Simulation summary

Calculations on monoclinic Ag10SbPS8 [Cm] with SCAN (remark: doubtful: it includes the strain energy of another functional's geometry) yield an excess enthalpy over a mechanical mixture of Cmc21 Ag5SbS4 and Cmc21 Ag5PS4 of 2.914 meV per atom.